Simulation summary

At the B3LYP-D4/C-PCM level, the third transition state in the aqueous oxidation of the Ga-P bond of Ga(OH)2(H2O)-PH2 (a cluster model of GaP) by Cl2 (3 further explicit waters, etchant at 1 mol/L, multistep oxidation; at this point: Ga-Cl forms and P-Cl breaks) (remark: the vibrations don't confirm a saddle) shows a Ga-P distance (bond to the leaving group) of 2.404 Å, a magnitude of the imaginary frequency of 29 cm-1, a Ga-Cl distance (forming bond) of 2.972 Å and an angle between the forming bond and the bond to the leaving group of 57 degrees.

According to B3LYP-D4/C-PCM, the second transition state for Ga–P bond cleavage in Ga(OH)₂(H₂O)-PH₂ (GaP cluster model) by HF in aqueous solution (1 further explicit water, etchant at 1 mol/L, a path on which the metal first binds the new group; at this point: 3 H transfers) has a Ga-P distance (bond to the leaving group) of 2.363 Å and a magnitude of the imaginary frequency of 1143 cm-1.